Mg4NiRh(11-20) (space group P6_222), spin-restricted
functional: r2SCAN+rVV10
surface energy: 1.40 J m-2

ReAs4 (space group P-1)
functional: DFT (r2SCAN)
magnetic moment per atom: 0.00 μB per atom

AgCuHgSnTe4 (space group I-4)
functional: r2SCAN+rVV10
ρ: 6.61 g/cc
decomposition energy (negative if stable): 10 meV per atom
atomization energy per atom: 2.85 eV per atom

W4Cr5 (space group I4/mmm), (110) surface
functional: RPBE
H adsorption energy (RPBE): -0.78 eV
N adsorption energy (RPBE): -2.05 eV
RPBE adsorption energy difference E_ads(H) − E_ads(N): 1.27 eV

olivine-type LiInGeO4
functional: DFT (r2SCAN)
ΔH_f: -1.98 eV per atom

Cu7In8SnTe16(114) (space group I-4)
functional: DFT (r2SCAN)
surface energy: 0.26 J m-2

V2WO6 (space group P42/mnm)
functional: DFT (r2SCAN)
ΔH_f: -2.54 eV per atom

Cd2Si2AsP3 (space group C2)
functional: HSE06 with spin-orbit coupling
calculated band gap: 1.89 eV